Simulation summary

r²SCAN gives Y2LaSi4 (Immm, orthorhombic) a density of states at the Fermi level of 0.35 per eV per atom.
r²SCAN predicts that Ag9Ca2Ba (R-3m, rhombohedral) has a density of states at the Fermi level of 0.35 per eV per atom.
r²SCAN predicts that OsY2B6 (Pbam, orthorhombic) has a density of states at the Fermi level of 0.069 per eV per atom.
r²SCAN predicts that Rh3NdSi2 (P6/mmm, hexagonal) has a density of states at the Fermi level of 0.24 per eV per atom.
r²SCAN gives Zr4ScN (C2/c, monoclinic) a density of states at the Fermi level of 0.96 per eV per atom.
r²SCAN predicts that RuLa4Si (C2/c, monoclinic) has a density of states at the Fermi level of 0.70 per eV per atom.
r²SCAN+rVV10 predicts that La5GeBi4 (I4/m, tetragonal) has a density of states at the Fermi level of 0.55 per eV per atom.
r²SCAN gives GaZnBa2 (P21/m, monoclinic) a density of states at the Fermi level of 0.71 per eV per atom.
r²SCAN gives RhV3Ta4 (P4/mmm, tetragonal) a density of states at the Fermi level of 0.91 per eV per atom.
r²SCAN predicts that Al2ZnAg2 (C2/c, monoclinic) has a density of states at the Fermi level of 0.22 per eV per atom.
r²SCAN+rVV10 predicts that AuTe2Br (Cm, monoclinic) has a density of states at the Fermi level of 0.067 per eV per atom.
r²SCAN gives InPt4Ti3 (Pmma, orthorhombic) a density of states at the Fermi level of 0.63 per eV per atom.
r²SCAN gives LiSc2MgHg4 (R-3m) a density of states at the Fermi level of 0.36 per eV per atom.
r²SCAN+rVV10 predicts that CsAgPuSeS2 (P21/m) has a density of states at the Fermi level of 0.27 per eV per atom.
r²SCAN gives CrB-type PtTh a density of states at the Fermi level of 0.61 per eV per atom.
r²SCAN gives Sc3InO (Imma) a density of states at the Fermi level of 0.46 per eV per atom.